Simulation summary

## gaseous W(OC6H5)Cl4
ωB97M-V//ωB97X-D3(BJ) results
ground-state spin degeneracy 2S+1: 2

## gaseous CH2I⁻, anion of: iodomethyl radical
ωB97M-V//ωB97X-D3(BJ) results
spin degeneracy of the electronic ground state: 1

## gaseous Hf(OiPr)⁺, cation of: isopropoxohafnium
ωB97M-V//ωB97X-D3(BJ) results
spin degeneracy of the electronic ground state: 1

## gaseous RhMe(CO)⁺, cation of: carbonyl(methyl)rhodium
ωB97M-V//ωB97X-D3(BJ) results
spin degeneracy of the electronic ground state: 2

## gaseous OsCl3⁻, anion of: osmium trichloride
ωB97M-V//ωB97X-D3(BJ) results
spin degeneracy of the electronic ground state: 5

## gaseous NbH⁻, anion of: niobium monohydride
ωB97M-V//ωB97X-D3(BJ) results
remark: a ground state's spin is unsure
spin degeneracy of the electronic ground state: 4

## gaseous GaMe(vinyl)⁻, anion of: methyl(vinyl)gallium
ωB97M-V//ωB97X-D3(BJ) results
spin degeneracy of the electronic ground state: 1

## gaseous Fe(dmbd)(CO)3, dmbd: 2,3-dimethylbutadiene
ωB97M-V//PBE0-D3(BJ) results
ground-spin-state multiplicity: 1